{"compound": "CH₃C(CH₂)C(C)CH₂ on Ru(101̄5)", "method": "RPBE//rev-vdW-DF2", "remark": "the same calculation in rev-vdW-DF2 missed its lab check", "formation energy (against CH4(g) and H2(g)) [eV]": 5.81}